First-principles data

| Formula | Space group | System | Theory | Remark | Surface energy [J/m2] |
|---|---|---|---|---|---|
| MgRuO4 | P2/c, monoclinic | (001)-oriented surface, thickness t = 7.6 Å | DFT-HSE06 | doubtful: it includes the strain energy of another functional's geometry | 0.55 |